With MACE-MPA-0 (machine-learned potential), we obtain for monoclinic W3Mo2Ru3 (Pm) an atomic volume of 15.2 Å³/atom.

With optB88-vdW, we obtain for tetragonal CsRbBrI (P4/mmm) (uniaxial [100] strain of -2%) a lowest q = 0 optical phonon frequency ν_opt (minus sign if imaginary) of 27.11 1/cm.

Calculations on tetragonal K5PtAgO2 (P4/mmm) with revTPSS yield an atomic volume of 29.7 Å³/atom.

With HSE, we obtain for trigonal Li2Ti7Nb6O30 (P3) (uniaxial [1-100] strain of -4.5%) an average Poisson strain of 1.197 %.

With HSE, we obtain for monoclinic SrMg3PbN4 (Cm) (uniaxial [001] strain of -1.5%) a computed bandgap energy of 1.31 eV.

Calculations on Co3Fe2RuO8 (Cm) with PBE+U yield a formation energy from the elements of -1.44 eV atom⁻¹.

Calculations on trigonal Ni5Au3In4 (P3m1) with r2SCAN-L yield a formation energy from the elements of -0.01 eV atom⁻¹.

Calculations on triclinic selenium monosulfide (P1) with DSH yield a computed bandgap energy of 3.09 eV.